optPBE-vdW run on Fe8Pt [I4/mmm, #139], neutral antisite platinum on the iron sublattice (Pt(Fe)) (next to 13 Fe and 1 Pt), supercell of 27 atoms finished: D(E) averaged from about 0.4 eV below to about 0.4 eV above E_F = 0.851 states/eV per atom, spin polarisation in the vicinity of the Fermi level = -18.69 %, total spin moment per cell = 61.58 μB, largest on-site spin moment = 2.610 μB
DFT-HSE06 run on HfTiMoSi6 [P2, #3], substitutional tungsten impurity at the hafnium site (W(Hf)), on 1 of 4 sublattice sites finished: D(E) averaged from about 0.4 eV below to about 0.4 eV above E_F = 0.221 states/eV per atom
HISS run on BaCa2LaCu [P4/mmm, #123], neutral interstitial argon atom (Ar(i)), supercell of 30 atoms finished: D(E) averaged from about 0.4 eV below to about 0.4 eV above E_F = 0.859 states/eV per atom
DFT-r2SCAN run on Fe2NiGa [P4/mmm, #123], substitutional platinum impurity at the nickel site (Pt(Ni)), doped with 12.5% platinum finished: D(E) averaged from about 0.4 eV below to about 0.4 eV above E_F = 0.607 states/eV per atom, spin polarisation in the vicinity of the Fermi level = -45.12 %, total spin moment per cell = 44 μB, largest on-site spin moment = 2.820 μB
DFT-r2SCAN run on PdFe3CuNi2 [P1] finished: D(E) averaged from about 0.4 eV below to about 0.4 eV above E_F = 0.685 states/eV per atom, spin polarisation in the vicinity of the Fermi level = -60.55 %, largest on-site spin moment = 3.096 μB, ΔH_mix relative to PdCu4Ni2 (P-1) and PdFe4Ni2 (P-1) = -2.709 meV/atom
DFT (LDA) run on Ni2Cu3Al3 [P-62m], neutral C interstitial, 24-atom cell finished: D(E) averaged from about 0.4 eV below to about 0.4 eV above E_F = 0.351 states/eV per atom
DFT-r2SCAN run on Ta2Ti3Pt3 [Cmmm] finished: D(E) averaged from about 0.4 eV below to about 0.4 eV above E_F = 0.941 states/eV per atom, ΔH_mix relative to Ta5Pt3 (Cmmm) and Ti5Pt3 (Cmmm) = 12.09 meV/atom
r²SCAN+SOC run on TiAl2 [Cmmm, #65], substitutional ruthenium impurity at the aluminum site (Ru(Al)) (site 1 of 3), doped with 4.17% ruthenium finished: D(E) averaged from about 0.4 eV below to about 0.4 eV above E_F = 0.511 states/eV per atom